HSE06 hybrid DFT predicts that a (100)-cut slab of ordered Ba0.5Sr0.5Au2 (t_film ≈ 7 Å, surface ∥ parent {11-20}_hex, Ag replacing the outermost Au) has a work function of 3.2 eV.
MACE-MPA-0 (machine-learned potential) gives a Hf-for-Cu substitution in SrCu2O3 (Cmmm) (substitution level 1/12) a substitution energy of -6.4 eV.
r2SCAN+rVV10 predicts that a neutral Rb monovacancy in Rb2KOCl (Cmcm) (pure-element reservoirs, 30-atom supercell) (remark: doubtful: it includes the strain energy of another functional's geometry) has a defect formation energy of 2.3 eV.
MACE-MPA-0 (machine-learned potential) predicts that LaYNi7 (R3m) has a bulk modulus of 123 GPa.
r2SCAN meta-GGA predicts that a 2D slab of CoSeBr (Pmmn) (number of layers: 1) has a net moment of 0.0 μB/atom.
DFT (PBEsol) gives a (001)-cut slab of Au5Ag6Ga (~12 Å thick ({110} of the parent tetragonal lattice)) a lattice constant a of 4.022 Å, a lattice constant b of 8.335 Å, a mean distance to the nearest neighbour of 2.795 Å and a height between the outermost atoms of 10.03 Å.
DFT-LDA predicts that In6Ga4As3P5Sb2 (Cm) (remark: doubtful: it includes the strain energy of another functional's geometry) has an energy of mixing from In3Ga2P4Sb and In3Ga2As4Sb in the R3m structure of 4.426 meV/atom.
HISS predicts that an Ag-for-Mo substitution in Mo2GaC MAX phase (P63/mmc) (x_Ag = 25%) has a density of states within about 0.4 eV of the Fermi level of 0.417 states/eV per atom.
r2SCAN meta-GGA predicts that a neutral native Nb interstitial in Nb10Si6C (P-31m) (calculated in a cell of 34 atoms) has a density of states within about 0.4 eV of the Fermi level of 0.457 states/eV per atom.
HSE06 hybrid DFT predicts that neutral antisite Br on the Cl sublattice in RbBrCl2 (R-3m) (calculated in a cell of 48 atoms) has a computed widest gap near the Fermi level of 3.557 eV and a computed gap between filled and empty levels of 3.557 eV.
DFT (PBEsol) gives the (010) face of Pd3AgTe (P21/m) (slab thickness = 9.4 Å) a computed band gap of 0.0 eV.
r2SCAN meta-GGA predicts that a neutral N monovacancy (site 2 of 2) in ScHf5N6 (C2/m) (calculated in a cell of 36 atoms) has a density of states within about 0.4 eV of the Fermi level of 0.288 states/eV per atom.
r2SCAN+D3(BJ) predicts that MoVS3Te (P-6m2) has a lattice constant a of 3.254 Å and a lattice constant c of 25.25 Å.
PBEsol+DMFT gives Cu substituting for Mn in MgMnC2O6 (R-3) (1 in 4) a largest lasting moment of a d shell in the paramagnet of 4.856 μB and a largest instantaneous moment of a d shell of 4.870 μB.
TPSS gives ordered LaZr0.75Ti0.25Si (I-42m) a density of states within about 0.4 eV of the Fermi level of 1.213 states/eV per atom.
HSE06 hybrid DFT gives the (100) face of Sr2CaAu (Pnma) (slab thickness = 11.9 Å) a density of states within about 0.2 eV of the Fermi level of 0.709 states/eV per atom.
WC predicts that the (10-11) surface of Nb3W4 (R-3m) (7.7 Å film) (remark: doubtful: it includes the strain energy of another functional's geometry) has a surface energy of 3.8 J/m2.
HSE06 hybrid DFT gives the (001) face of NaO4I (C2/c) (slab thickness = 11.7 Å) a computed band gap of 4.0 eV.
DFT (PBEsol) gives the (100) face of CsBeF3 (P212121) (slab thickness = 4.8 Å) a surface energy of 0.2 J/m2.
BEEF-vdW gives Co substituting for Si (site 3 of 7) in Sn5Si7 (Pmm2) (1 in 14) (remark: doubtful) a net spin moment of the cell of 0.070 μB and a largest spin moment on one atom of 0.040 μB.
HSE06 hybrid DFT predicts that the (11-20) surface of Sc2NS (P63/mmc) (8.3 Å film) has a density of states within about 0.2 eV of the Fermi level of 0.213 states/eV per atom.
optPBE-vdW predicts that a Bi-for-Sn substitution (site 4 of 5) in ordered Sn0.4375Ge0.125Si0.4375 (P2) (substitution level 1/14) has a density of states within about 0.4 eV of the Fermi level of 0.179 states/eV per atom.
optB86b-vdW gives a Hg-for-In substitution (site 1 of 2) in Y3Sc3In2N8 (Pm) (substitution level 1/4) (remark: doubtful: the moment doesn't fit the electron count, so bands are partly filled on this k-mesh) a net spin moment of the cell of 0.625 μB and a largest spin moment on one atom of 0.063 μB.
vdW-DF3-opt2 gives the (010) face of SrScAgSeTe2 (Cmcm) (slab thickness = 14.1 Å) (remark: doubtful: it includes the strain energy of another functional's geometry) a surface energy of 0.7 J/m2.
HSE06 hybrid DFT gives the (11-20) face of Ti4TaRu3Cu2 (R3m) (slab thickness = 6.5 Å) (remark: doubtful: it includes the strain energy of another functional's geometry) a surface energy of 2.3 J/m2.
MS-PBEl gives NiAl2Ru2 (P4/m) an energy of formation of -0.5 eV/atom.
DFT (PBEsol) gives Zn substituting for Ag in Pt2AgB (P21/m) (1 in 8) a substitution energy of -0.6 eV.
r2SCAN meta-GGA predicts that an I-for-Te substitution in Cu2SiTe4 (I-42m) (x_I = 3.12%) has a density of states within about 0.4 eV of the Fermi level of 0.598 states/eV per atom.
PET-OMat-S (machine-learned potential) gives Ca2Ag (P-62m) an energy of formation of -0.2 eV/atom.
BEEF-vdW predicts that Sn substituting for Zr in ZrTe5 (Cmcm) (1 in 6) (remark: doubtful) has a substitution energy of 3.5 eV.
DFT-LDA gives a sheet of WMoSSe3 (Pmc21) (3 layers) (remark: doubtful) an electron affinity of 4.7 eV.
WC predicts that a Ta-for-Sr substitution in SrYZn2Ga2 (C2/m) (substitution level 1/4) has a density of states within about 0.4 eV of the Fermi level of 0.370 states/eV per atom.